Calculated properties

CaLa2ZrO6 (No. 146) by SevenNet-l3i5 (machine-learned potential) (remark: without LO-TO splitting) -> highest-frequency Γ mode without LO–TO splitting 611 cm⁻¹
Nb2O2I3Br (No. 1) by r2SCAN+D3(BJ) -> theoretical bandgap energy 1.03 eV